crystal & symmetry & system & theory & result \\
\hline
intermetallic TaCo$_2$Al$_5$(1 0 0) surface & I4/mmm, No. 139 & film 7.8 angstroms in thickness & PBEsol & work function 4.6 eV \\
strontium platinum gallium germanide (SrPt$_2$GaGe) & P4/nmm, No. 129 & (1 0 0) face, film 4.3 angstroms in thickness & PBEsol & surface energy 1.0 J/m2 \\
tungsten titanium vanadium carbide (WTi$_2$VC$_4$) & R3m, No. 160 & (11$\bar{2}$0) face, film 4.5 angstroms in thickness & SOGGA & work function 4.2 eV \\
intermetallic Ta$_2$Fe$_3$Sn & P6$_3$/mmc, No. 194 & neutral Sn vacancy, 36-atom host supercell, chemical potentials taken from the elemental phases & SevenNet-0 (machine-learned potential) & defect formation energy 1.3 eV \\